Simulation summary

Na2CdBr3Cl in Amm2 was studied in LDA, where its ΔH_mix relative to Na2CdBr4 (Cmmm) and Na2CdCl4 (Cmmm) equals 5.748 meV/atom.